{"compound": "InGaZnO₄ (amorphous, quench rate = 270 K/ps)", "system": "O atom (bonded to 1 In and 3 Zn; to 1 In, 1 Ga and 2 Zn without the defect; 2.29 Å from the defect) at an O vacancy (charge 0; the missing O was bonded to 1 In, 1 Ga and 2 Zn; nearest metals Zn at 1.7 Å, Zn at 1.7 Å, Ga at 1.7 Å, In at 2.4 Å and In at 3.4 Å)", "method": "r²SCAN", "remark": "such values missed their lab check; a learned potential made the glass; includes a lasting rearrangement of the glass", "quadrupole coupling C_Q of ¹⁷O [MHz]": 3.64, "field-gradient asymmetry η": 0.56}